Calculated properties

crystal	system	functional	remark	ΔE_vac vs. the unmodified surface (referenced to the potential deep in the slab) [eV]
clean p(2×2)-reconstructed Ge(100) surface with asymmetric (buckled) dimers after uptake of 9.4 N atoms/nm²	1.28 nm² cell	RPBE//r2SCAN+rVV10	a rebuilt layer, which a real surface needn't reach; r2SCAN+rVV10 missed its lab check on level shifts	-0.22
Cl-exchanged β-Si₃N₄(0001) (initially 6.0 OH and 6.0 NH per nm², 2.0 OH per nm² replaced by Cl)	1.50 nm² cell	RPBE//r2SCAN+rVV10	the starting surface has a lower form	-0.09
surface-fluorinated wurtzite ZnO(0001) bearing 5.6 × 10¹⁴ bridging F/cm², after adsorption of 3.7 × 10¹⁴ HF molecules/cm²	1.08 nm² cell	r2SCAN+rVV10	a rebuilt layer, which a real surface needn't reach; the polar slab has an unscreened field	-0.95
hydroxylated m-ZrO₂ (1̄11) surface, bridging OH density 4.5 nm⁻², following replacement of 0.8 OH nm⁻² by F	1.33 nm² cell	r2SCAN+rVV10	-	0.33
HBr/MgO(100) (5.7 molecules nm⁻² adsorbed on the clean surface)	1.41 nm² cell	r2SCAN+rVV10	a rebuilt layer, which a real surface needn't reach	2.73
HCl adsorbed on clean Si(100)-p(2×2) with tilted dimers, 5.1 molecules nm⁻²	1.18 nm² cell	r2SCAN+rVV10	a rebuilt layer, which a real surface needn't reach; this method missed its lab check on level shifts	0.45
initially bare InP(110), after adsorbing 5.4 F per nm²	1.47 nm² cell	rev-vdW-DF2//r2SCAN+rVV10	a rebuilt layer, which a real surface needn't reach; r2SCAN+rVV10 missed its lab check on level shifts	0.49
initially clean, siloxane-terminated α-quartz SiO₂(0001) surface after adsorption of 2.8 HBr molecules per nm²	1.44 nm² cell	RPBE//r2SCAN+rVV10	a rebuilt layer, which a real surface needn't reach	-0.15
initially bare anatase TiO2(101), after replacing 5.2 O per nm² by S	1.16 nm² cell	rev-vdW-DF2//r2SCAN+rVV10	-	0.64
4H-SiC(0001), with one H on each top Si atom, after adsorbing 2.0 HCl per nm²	0.98 nm² cell	HSE06//r2SCAN+rVV10	a rebuilt layer, which a real surface needn't reach; on the hexagonally stacked one of this polytype's two terraces; r2SCAN+rVV10 missed its lab check on level shifts	0.23
In₂O₃(111) (bixbyite phase, hydroxylated, 3.4 μ-OH/nm²) + 2.3 adsorbed HF/nm²	1.78 nm² cell	RPBE//r2SCAN+rVV10	a rebuilt layer, which a real surface needn't reach	1.12
hydroxylated β-Ga₂O₃(010) (terminal OH: 5.8 nm⁻², bridging OH: 5.8 nm⁻²) after 5.8 OH → Br substitutions per nm²	1.37 nm² cell	r2SCAN+rVV10	-	1.15
initially bare α-Al2O3(0001), after adsorbing 10.2 HF per nm²	1.37 nm² cell	r2SCAN+rVV10	a rebuilt layer, which a real surface needn't reach	1.34
1L-MoS₂ after adsorption of 11.5 Cl/nm²	1.40 nm² cell	rev-vdW-DF2//r2SCAN+rVV10	a rebuilt layer, which a real surface needn't reach	0.72
a-HfO₂ (initially 6.7 OH/nm²) with 6.7 OH/nm² replaced by F	1.20 nm² cell	rev-vdW-DF2//r2SCAN+rVV10	a rebuilt layer, which a real surface needn't reach; one patch of a glass that a learned potential made	1.95
a rearranged form of hydroxylated hexagonal La2O3(0001), with OH, after replacing 0.8 OH per nm² by Cl	1.20 nm² cell	r2SCAN+rVV10	-	0.26
initially bare Si0.5Ge0.5(100), with buckled dimers (p(2×2)), after adsorbing 0.8 HCl per nm²	1.23 nm² cell	rev-vdW-DF2//r2SCAN+rVV10	one random arrangement of the alloy; r2SCAN+rVV10 missed its lab check on level shifts	0.11
AlN(0001), with NH2 on three in four of the top Al atoms and NH3 on the rest, after replacing 6.0 NH2 per nm² by Cl	1.00 nm² cell	rev-vdW-DF2//r2SCAN+rVV10	a rebuilt layer, which a real surface needn't reach; the polar slab has an unscreened field	2.07
initially bare amorphous InGaZnO4, after adsorbing 6.0 HCl per nm²	1.16 nm² cell	HSE06//r2SCAN+rVV10	a rebuilt layer, which a real surface needn't reach; one patch of a glass that a learned potential made	0.32
O/diamond(100), coverage 7.9 O nm⁻², adsorbed on the clean 2×1 reconstruction with symmetric dimers	1.01 nm² cell	rev-vdW-DF2//r2SCAN+rVV10	a rebuilt layer, which a real surface needn't reach; r2SCAN+rVV10 missed its lab check on level shifts; r2SCAN+rVV10's magnetism here may be an artefact	1.15
hydroxylated bixbyite Y2O3(111), with 3.1 bridging OH per nm², after adsorbing 3.1 HF per nm²	1.94 nm² cell	HSE06//r2SCAN+rVV10	a rebuilt layer, which a real surface needn't reach	-0.42